{"formula": "Ba3Hf2O7 member of the Ruddlesden-Popper homologous series", "case": "(001)-oriented film under 0% biaxial strain, space group I4/mmm", "xc": "HSE06 on r2SCAN+rVV10 geometries", "remark": "not checked against measurements", "calculated bandgap [eV]": 5.19}
{"formula": "Ba3Ti2O7", "sg": "Fmm2", "xc": "HSE06 on r2SCAN+rVV10 geometries", "calculated bandgap [eV]": 3.78}
{"formula": "wurtzite AlN with Zr on 6.25% of the cation sites and compensating vacancies on 2.08% of the cation sites", "case": "(0001) film at +3% biaxial strain, one quasi-random Al44Zr3N48 cell", "xc": "DFT-PBEsol", "remark": "the same calculation in HSE06 missed its lab check", "calculated bandgap (counting any defect levels) [eV]": 2.53}
{"formula": "Pca2₁ Hf0.5Zr0.5O2 with 12.5% Gd on cation sites, compensated by vacancies on 3.12% of O sites", "case": "unstressed, one Hf14Zr14Gd4O62 SQS, uniform polarization inversion, SA-type oxygen displacement across the cation planes, Pbcm structure on the path", "xc": "HSE06 on r2SCAN+rVV10 geometries", "remark": "4f levels left out", "calculated bandgap (at the transition state) [eV]": 4.79}
{"formula": "Ca-doped, O-deficient tetragonal HfO2 (P42/nmc) with Ca on 3.12% of cation sites and compensating vacancies on 1.56% of O sites", "case": "in-plane lattice fixed to the polar phase's (111) plane at -2% biaxial strain, most stable orientation of this phase, one Hf31CaO63 special quasirandom structure", "xc": "HSE06 on r2SCAN+rVV10 geometries", "remark": "not checked against measurements; the tetragonal cell is distorted, and is tetragonal only on average", "calculated bandgap (counting any defect levels) [eV]": 5.76}
{"formula": "Ca-doped, O-deficient tetragonal ZrO2 (P42/nmc) with Ca on 6.25% of cation sites and compensating vacancies on 3.12% of O sites", "case": "no applied stress, one SQS realization with cell contents Zr30Ca2O62", "xc": "HSE06 on r2SCAN+rVV10 geometries", "remark": "not checked against measurements", "calculated bandgap (counting any defect levels) [eV]": 5.61}
{"formula": "Sr4Ti3O10 member of the Ruddlesden-Popper homologous series", "case": "(001) film at +3% biaxial strain, space group Aea2", "xc": "DFT (LDA)", "remark": "not checked against measurements; the Ruddlesden-Popper cell can't hold tilts that may lower it", "calculated bandgap [eV]": 2.20}
{"formula": "tetragonal (P42/nmc) HfO2 with Y on 3.12% of the cation sites and Nb on 3.12% of the cation sites", "case": "stress-free, one quasi-random Hf30YNbO64 cell", "xc": "hybrid DFT (HSE06)", "remark": "not checked against measurements", "calculated bandgap (counting any defect levels) [eV]": 5.12}
{"formula": "wurtzite Al0.75Sc0.25N with zirconium substituted on 6.25% of cation sites and a compensating cation-vacancy concentration of 2.08% of cation sites", "case": "(0001) film, +1% epitaxial strain, one Al32Sc12Zr3N48 SQS supercell", "xc": "HSE06 on r2SCAN+rVV10 geometries", "remark": "this method missed its lab check", "calculated bandgap (counting any defect levels) [eV]": 3.57}
{"formula": "rutile TiO2 codoped with 1 Be_Ti and 2 Ta_Ti per 8 f.u.", "case": "lowest-energy config. found, stress = 0, SG Cm", "xc": "HSE06 on r2SCAN+rVV10 geometries", "remark": "not checked against measurements; the rutile cell is partly reconstructed", "calculated bandgap [eV]": 4.01}
{"formula": "α-In2Se3-like monolayer Ga2Se3", "case": "biaxial strain: -4%, starting geometry for relaxation: polar, metal coordination: 4 (bottom), 6 (top)", "xc": "HSE06 on r2SCAN+rVV10 geometries", "remark": "not checked against measurements", "calculated bandgap [eV]": 1.69}
{"formula": "wurtzite Al0.67Sc0.33N with Mg on 8.33% of the cation sites and Ti on 8.33% of the cation sites", "case": "stress-free, one quasi-random Al24Sc16Ti4Mg4N48 cell, lowest unconstrained path found for polarization reversal in 48 formula units", "xc": "HSE06 on r2SCAN+rVV10 geometries", "calculated bandgap (at the transition state) [eV]": 2.26}
{"formula": "zinc blende ZnO with Mg on 8.33% of the cation sites", "case": "stress-free, one quasi-random Zn44Mg4O48 cell", "xc": "DFT (LDA)", "remark": "the same calculation in HSE06 missed its lab check", "calculated bandgap (counting any defect levels) [eV]": 0.90}
{"formula": "polar orthorhombic (Pca21) ZrO2 with Y on 6.25% of the cation sites and Nb on 6.25% of the cation sites", "case": "(001) film at 0% biaxial strain, one quasi-random Zr28Y2Nb2O64 cell, uniform polarization reversal with oxygen crossing the cation planes, through Pbcm", "xc": "HSE06 on r2SCAN+rVV10 geometries", "calculated bandgap (at the transition state) [eV]": 4.75}
{"formula": "Pbcn-phase HfO2 with Y and Ta substituting 12.5% and 12.5% of the cations, respectively", "case": "no applied stress, one SQS realization with cell contents Hf24Y4Ta4O64", "xc": "HSE06 on r2SCAN+rVV10 geometries", "remark": "not checked against measurements", "calculated bandgap (counting any defect levels) [eV]": 5.85}
{"formula": "zinc blende GaN doped with 8.33% B on the cation sites", "case": "no applied stress, one SQS realization with cell contents Ga44B4N48", "xc": "DFT-PBEsol", "remark": "the same calculation in HSE06 missed its lab check", "calculated bandgap (counting any defect levels) [eV]": 1.95}
{"formula": "Pca21-phase HfO2 doped with 3.12% La and 3.12% Sc (cation-site basis) and containing 1.56% compensating O vacancies (O-site basis)", "case": "unstressed, one Hf30LaScO63 SQS, uniform polarization inversion, SA-type oxygen displacement across the cation planes, Pbcm structure on the path", "xc": "HSE06 on r2SCAN+rVV10 geometries", "calculated bandgap (at the transition state) [eV]": 4.92}
{"formula": "layered hexagonal (held flat) AlN with Sc on 16.7% of the cation sites", "case": "clamped to the wurtzite phase's (0001) plane at 0% biaxial strain, one quasi-random Al40Sc8N48 cell", "xc": "HSE06 on r2SCAN+rVV10 geometries", "remark": "this method missed its lab check", "calculated bandgap (counting any defect levels) [eV]": 3.20}
{"formula": "bilayer heterojunction with a SnS2 top layer and a polar CuInP2Se6 bottom layer", "case": "√3×√3 supercell stacked on 1×1 with a 30° rotation, lattice mismatch taken up by the polar layer, whose dipole points towards the SnS2 on its side with Cu", "xc": "HSE06 on r2SCAN+rVV10 geometries", "remark": "not checked against measurements", "calculated bandgap [eV]": 1.12}
{"formula": "Ti-alloyed polar Pca2₁ Hf0.5Zr0.5O2 with Ti on 6.25% of cation sites", "case": "(001) film, -1% biaxial strain, one Hf15Zr15Ti2O64 SQS, lowest-barrier unconstrained switching path found, 32 f.u.", "xc": "HSE06 on r2SCAN+rVV10 geometries", "calculated bandgap (at the transition state) [eV]": 4.74}
{"formula": "P42/nmc tetragonal Hf0.5Zr0.5O2 containing 12.5% cerium on the metal sites", "case": "in-plane lattice fixed to the polar phase's (111) plane at +2% biaxial strain, most stable orientation of this phase, one Hf14Zr14Ce4O64 special quasirandom structure", "xc": "HSE06 on r2SCAN+rVV10 geometries", "remark": "not checked against measurements; the tetragonal cell is distorted, and is tetragonal only on average", "calculated bandgap (counting any defect levels) [eV]": 3.91}
{"formula": "tetragonal (P42/nmc) ZrO2 with Al on 6.25% of the cation sites, Ge on 3.12% of the cation sites and compensating vacancies on 1.56% of the O sites", "case": "stress-free, one quasi-random Zr29Al2GeO63 cell", "xc": "DFT (LDA)", "remark": "not checked against measurements", "calculated bandgap (counting any defect levels) [eV]": 3.92}
{"formula": "wurtzite GaN with Zn on 25% of the cation sites and Mo on 8.33% of the cation sites", "case": "stress-free, one quasi-random Ga32Zn12Mo4N48 cell", "xc": "r2SCAN+rVV10", "remark": "the same calculation in HSE06 missed its lab check", "calculated bandgap (counting any defect levels) [eV]": 0.08}
{"formula": "polar orthorhombic Hf0.5Zr0.5O2 (S.G. 29, Pca21), 3.12% O site vacancies, uncompensated", "case": "(111) film, 0% epitaxial strain, one Hf16Zr16O62 SQS supercell", "xc": "r2SCAN+rVV10", "remark": "not checked against measurements", "calculated bandgap (counting any defect levels) [eV]": 1.73}